Calculated properties

| Formula | System | Method | Remark | s contribution to the local spin moment in the PAW sphere [electrons] | p component of the local spin magnetization in the PAW sphere [electrons] | d-orbital spin population in the atom's PAW sphere [electrons] |
|---|---|---|---|---|---|---|
| low-density non-crystalline InGaZnO₄ (mass density 4.75 g/cm³) | In atom (neighbours O at 2.02, 2.09, 2.10 and 2.16 Å; nearest metal In at 3.23 Å; 2.33 Å from the defect) at an O vacancy (charge +1; the missing O was bonded to 3 In and 1 Ga; nearest metals In at 2.0 Å, In at 2.3 Å, In at 2.5 Å, Ga at 2.7 Å and Zn at 3.5 Å) | HSE06 on r²SCAN geometries | a learned potential made the glass; this form is never the stable one in HSE06 | 0.020 | 0.014 | 0.007 |